Simulation summary

crystal & space group & theory & majority-minus-minority spin polarisation of the current [%] & square root of the Fermi-surface average of v_F² [10⁵ m/s] & minimum plasma frequency over all directions [eV] & ρλ product [10⁻¹⁶ Ω m²] & product of bulk resistivity and mean free path along the most favourable axis [10⁻¹⁶ Ω m²] & ρλ along the worst axis [10⁻¹⁶ Ω m²] \\
\hline
Ba$_{3}$Ga$_{2}$Al$_{3}$ & P6$_{3}$/mmc & r²SCAN+rVV10 & 0.0 & 3.90 & 2.39 & 30.9 & 29.9 & 31.5 \\